Task: estimate the r2SCAN result for CoPtNi (Imm2).
Answer: density of states within about 0.2 eV of the Fermi level 0.749 states/eV per atom, mean Fermi velocity 3.767 10⁵ m/s, spin polarisation near the Fermi level -62.43 %, shear modulus (Hill average) 97.74 GPa, Young's modulus (Hill average) 256.6 GPa and largest spin moment on one atom 2.105 μB

Task: estimate the SG4 result for NiS2 (P-3m1).
Answer: density of states within about 0.2 eV of the Fermi level 0.430 states/eV per atom and mean Fermi velocity 3.986 10⁵ m/s